DFT results

WTi$_2$IrO$_8$ (space group Cmm2), neutral V$_\text{Ti}$ (site 2 of 2), relative to the pure elements, supercell of 24 atoms by optB86b-vdW (remark: doubtful: it includes the strain energy of another functional's geometry) => energy of formation 8.19 eV
Al4Hf2ZrC6 (space group R3m), neutral Zr-on-Hf antisite (site 1 of 2), 52-atom cell, from the pure elements by AM05 (remark: doubtful: it includes the strain energy of another functional's geometry) => energy of formation 0.16 eV
Sn$_2$Ge$_2$STe$_3$ (space group Pm), neutral S$_\text{Te}$ (next to 2 Ge and 1 Sn), relative to the pure elements, supercell of 32 atoms by rVV10 => energy of formation -0.47 eV
Ti$_2$Mo$_2$N$_3$ (space group I4/mmm), neutral V$_\text{N}$ (next to 4 Mo and 2 Ti), relative to the pure elements, supercell of 35 atoms by hybrid DFT (HSE06) (remark: doubtful: it includes the strain energy of another functional's geometry) => energy of formation 2.39 eV
HfTa$_2$Nb$_3$N$_6$ (space group P$\bar{6}$m2), neutral Hf$_\text{Ta}$, relative to the pure elements, supercell of 48 atoms by DFT (r2SCAN) (remark: doubtful) => energy of formation -1.03 eV
Ba3Sc2O7 (space group I4/mmm), neutral Ba interstitial, 24-atom cell, from the pure elements by DFT (LDA) (remark: doubtful: it includes the strain energy of another functional's geometry) => energy of formation -3.75 eV
In$_7$GaAsSb$_7$ (space group Cm), neutral V$_\text{Sb}$ (site 5 of 7), relative to the pure elements, supercell of 48 atoms by MACE-MPA-0 (machine-learned potential) => energy of formation 1.63 eV
SrGeV$_2$O$_8$ (space group P$\bar{3}$), neutral Ge$_\text{V}$, relative to the pure elements, supercell of 36 atoms by vdW-DF-cx (remark: doubtful: it includes the strain energy of another functional's geometry) => energy of formation 5.83 eV
CoNi7 (space group Fm-3m), neutral Ni vacancy (next to 2 Co and 10 Ni), 32-atom cell, Ni-rich by DFT (PBEsol) => energy of formation 1.77 eV
ScPtZn (space group Cmcm), neutral Pt$_\text{i}$, relative to the pure elements, supercell of 36 atoms by vdW-DF2 (remark: doubtful: it includes the strain energy of another functional's geometry) => energy of formation 1.82 eV
ordered CdS$_{0.875}$Se$_{0.125}$ (space group Pmm2), neutral Cd$_\text{i}$, relative to the pure elements, supercell of 32 atoms by hybrid DFT (HSE06) (remark: doubtful: it includes the strain energy of another functional's geometry) => energy of formation 3.10 eV
Fe$_3$Co$_4$ (space group R3m), neutral V$_\text{Co}$ (next to 2 Co and 6 Fe), Co-rich case, periodic cell with 28 atoms by DFT (PBEsol) => energy of formation 1.85 eV
Ta$_7$Ir (space group Pm$\bar{3}$), neutral V$_\text{Ta}$ (14-fold site), Ta-rich case, periodic cell with 32 atoms by DFT (r2SCAN) => energy of formation 3.58 eV
Sc$_5$As$_4$Se (space group Immm), neutral V$_\text{Sc}$ (site 2 of 3), relative to the pure elements, supercell of 30 atoms by r²SCAN+D3(BJ) => energy of formation 4.74 eV
Zr2TiGeO8 (space group P1), neutral Ge-on-Zr antisite (site 1 of 2), 36-atom cell, from the pure elements by MACE-MPA-0 (machine-learned potential) => energy of formation 5.55 eV
VMo (space group Fd-3m), neutral V vacancy, 32-atom cell, V-rich by hybrid DFT (HSE06) (remark: doubtful: it includes the strain energy of another functional's geometry) => energy of formation 3.71 eV
Sr2Ir3Rh (space group R-3m), neutral Ir vacancy, 24-atom cell, from the pure elements by hybrid DFT (HSE06) (remark: doubtful: it includes the strain energy of another functional's geometry) => energy of formation 1.19 eV
Hf$_2$Zr$_2$MoC$_5$ (space group R3m), neutral Mo$_\text{Zr}$ (site 2 of 2), relative to the pure elements, supercell of 30 atoms by PET-MAD-S 1.6 (machine-learned potential) => energy of formation 2.07 eV
NbMo3S4Se4 (space group Pmm2), neutral Mo vacancy (site 1 of 3), 24-atom cell, from the pure elements by HSE06+D3(BJ) (remark: doubtful: it includes the strain energy of another functional's geometry) => energy of formation 7.03 eV
ordered Sc$_{0.5}$Al$_{0.5}$N (space group Pmc2$_1$), neutral Al$_\text{i}$, relative to the pure elements, supercell of 32 atoms by DFT (LDA) (remark: doubtful: it includes the strain energy of another functional's geometry) => energy of formation 3.52 eV
Ti$_3$C$_2$O (space group C2/m), neutral V$_\text{Ti}$ (site 1 of 2), relative to the pure elements, supercell of 36 atoms by r²SCAN+D3(BJ) => energy of formation 4.92 eV
Sc$_4$PdZnAl$_2$ (space group R$\bar{3}$m), neutral V$_\text{Zn}$, relative to the pure elements, supercell of 32 atoms by BEEF-vdW (remark: doubtful: it includes the strain energy of another functional's geometry) => energy of formation 1.71 eV
Mg$_3$Cd$_4$ZnO$_8$ (space group Pmm2), neutral V$_\text{Mg}$ (site 2 of 2), relative to the pure elements, supercell of 32 atoms by hybrid DFT (HSE06) (remark: doubtful: it includes the strain energy of another functional's geometry) => energy of formation 8.56 eV
TaPtS$_2$Se$_2$ (space group P3m1), neutral Pt$_\text{Ta}$, relative to the pure elements, supercell of 24 atoms by rVV10 => energy of formation 1.97 eV
Cs$_3$CdBr$_5$ (space group I4/mcm), neutral V$_\text{Cs}$ (10-fold site), relative to the pure elements, supercell of 36 atoms by DFT (LDA) (remark: doubtful: it includes the strain energy of another functional's geometry) => energy of formation 4.83 eV
Cd$_4$HgZn$_3$Se$_8$ (space group Cm), neutral Cd$_\text{Zn}$ (site 1 of 3), relative to the pure elements, supercell of 32 atoms by PET-OMAD-S (machine-learned potential) => energy of formation 0.20 eV
CsCuC2 (space group P42/mmc), neutral C vacancy, 32-atom cell, from the pure elements by DFT (PBEsol) => energy of formation 3.85 eV
Zr$_3$RuRh$_2$ (space group P4/mmm), neutral V$_\text{Zr}$ (next to 8 Rh), relative to the pure elements, supercell of 24 atoms by WC (remark: doubtful: it includes the strain energy of another functional's geometry) => energy of formation 2.88 eV
TaWCN (space group P$\bar{6}$m2), neutral V$_\text{W}$ (next to 6 C), relative to the pure elements, supercell of 32 atoms by LAK (remark: doubtful: it includes the strain energy of another functional's geometry) => energy of formation 6.02 eV
bismuth thiobromide (space group P2$_1$/m), neutral V$_\text{S}$, relative to the pure elements, supercell of 24 atoms by r²SCAN+D3(BJ) => energy of formation 1.70 eV
ordered GaSe$_{0.75}$S$_{0.25}$ (space group C2/m), neutral Se$_\text{Ga}$ (site 4 of 4), relative to the pure elements, supercell of 32 atoms by rVV10 => energy of formation 2.44 eV
BaAg$_2$SiSe$_2$Te$_2$ (space group C2), neutral Si$_\text{Te}$, relative to the pure elements, supercell of 32 atoms by hybrid DFT (HSE06) (remark: doubtful: it includes the strain energy of another functional's geometry) => energy of formation 2.77 eV